Calculated properties

DFT (r2SCAN) predicts that Lu3NbO7 in #2 has a n(Lu 5d) per atom summed over filled states of 1.2, a normalized first moment of the occupied Lu 5d projected density of states about the VBM of -2.87 eV, a n(Lu 4f) per atom summed over filled states of 14, a normalized first moment of the occupied Lu 4f projected density of states about the VBM of -1.92 eV, a n(Nb 4d) per atom summed over filled states of 2.5 and a normalized first moment of the occupied Nb 4d projected density of states about the VBM of -4.25 eV.
r²SCAN+U gives YbPuSi2O7 in C2 a n(Pu 5f) per atom summed over filled states of 5.1, a normalized first moment of the occupied Pu 5f projected density of states about the VBM of -1.42 eV, a n(Si 3p) per atom summed over filled states of 0.9, a normalized first moment of the occupied Si 3p projected density of states about the VBM of -6.39 eV, a n(O 2p) per atom summed over filled states of 5.0 and a normalized first moment of the occupied O 2p projected density of states about the VBM of -4.73 eV.
r²SCAN+rVV10 predicts that C12H15CuN3O5 in #2 has a n(N 2p) per atom summed over filled states of 3.7, a normalized first moment of the occupied N 2p projected density of states about the VBM of -5.11 eV, a n(H 1s) per atom summed over filled states of 0.6, a normalized first moment of the occupied H 1s projected density of states about the VBM of -6.26 eV, a n(Cu 3d) per atom summed over filled states of 9.2 and a normalized first moment of the occupied Cu 3d projected density of states about the VBM of -2.29 eV.
r²SCAN+rVV10 predicts that RbLuSe2 in #194 has a n(Rb 4p) per atom summed over filled states of 6.0, a normalized first moment of the occupied Rb 4p projected density of states about the VBM of -10.71 eV, a n(Lu 5d) per atom summed over filled states of 1.8, a n(Lu 4f) per atom summed over filled states of 14, a normalized first moment of the occupied Lu 4f projected density of states about the VBM of -4.13 eV and a n(Se 4p) per atom summed over filled states of 4.9.
DFT (r2SCAN) gives AgCd2TeO6 in #1 a n(Te 5p) per atom summed over filled states of 1.2, a normalized first moment of the occupied Te 5p projected density of states about the VBM of -5.66 eV, a n(O 2p) per atom summed over filled states of 5.1 and a normalized first moment of the occupied O 2p projected density of states about the VBM of -2.88 eV.
r²SCAN+rVV10 predicts that RbBiSiS4 in #14 has a n(Rb 4p) per atom summed over filled states of 6.0, a normalized first moment of the occupied Rb 4p projected density of states about the VBM of -9.94 eV, a n(Bi 6s) per atom summed over filled states of 2.0, a normalized first moment of the occupied Bi 6s projected density of states about the VBM of -9.49 eV, a n(Bi 6p) per atom summed over filled states of 2.1 and a n(Si 3p) per atom summed over filled states of 2.2.
DFT (r2SCAN) gives Rb4NaMg3F12 in #229 a n(Rb 4p) per atom summed over filled states of 6.0, an occupied Rb 4p band center relative to the Fermi level of -6.37 eV, a n(F 2p) per atom summed over filled states of 5.8 and an occupied F 2p band center relative to the Fermi level of -0.97 eV.
DFT (r2SCAN) predicts that Mn3Co8Si5 in #221 has a n(Mn 3d) per atom summed over filled states of 5.8, an occupied Mn 3d band center relative to the Fermi level of -2.67 eV, a n(Co 3d) per atom summed over filled states of 8.0, an occupied Co 3d band center relative to the Fermi level of -2.40 eV, a n(Si 3p) per atom summed over filled states of 3.1 and an occupied Si 3p band center relative to the Fermi level of -5.10 eV.